Computed values

Calculations on Fe substituting for Cu in 2H-ScCuO2 (P63/mmc) (1 in 8) with DFT-r2SCAN yield an a-axis length of 3.217 Å, a unit-cell parameter c of 11.37 Å, an average distance from the dopant site to its 2 nearest neighbors of 1.826 Å and a ΔV_atom/V_atom of 0.195 %. Calculations on Ge substituting for Al (site 2 of 2) in Sc12InAl3 (P4/mmm) (1 in 6) with PET-OMat-S (machine-learned potential) yield a substitutional energy of -0.6 eV. Calculations on a (11-20) slab of CsRbPtC2 (P3m1) (8.2 Å thin film) with DFT (LDA) yield a conduction band minimum below the vacuum level of 2.0 eV. Calculations on a Ni dopant on a Pd site (Ni_{Pd}) (4-fold site) in Pd3Te4 (I4_1/amd) (1/12 substitution) with DFT-r2SCAN yield a substitutional energy of 0.4 eV.